Computed values

[r2SCAN+D3(BJ)] C₂H₉N₄Te₄P (space group Cc) (remark: without LO-TO splitting): highest Γ-point phonon frequency = 3544 cm-1
[PBEsol] Sn₂IrRhBa (space group P4/nmm): optical reflectivity at a wavelength of 589 nm = 55.94 %, real part of the complex refractive index at 589 nm = 2.358, extinction coefficient k at 589 nm = 3.183, real part of the complex refractive index at 193 nm = 1.845, extinction coefficient k at 193 nm = 1.785